First-principles data

one Zn_N substitutional defect at 2.4 Å depth under the ε-TaN(10-11) surface with N termination
functional: rev-vdW-DF2
height of the zinc atom over the uppermost atoms of the pristine surface: -2.07 angstrom
off-centre displacement of the zinc atom: 0.37 angstrom
r(Zn–nearest N): 2.30 angstrom
r(Zn–nearest Ta): 2.34 angstrom
atoms-in-molecules (AIM) charge of zinc: -0.59 e
maximum host-atom displacement: 0.55 angstrom